Calculations on monoclinic Al2 Ga2 Ge1 O8 (C2/m, no. 12) with PET-OMAD-S (machine-learned potential) yield an atomic volume of 10.3 Å3/atom.
With PBEsol, we obtain for 2H-SiGe an atomic volume of 21.8 Å3/atom.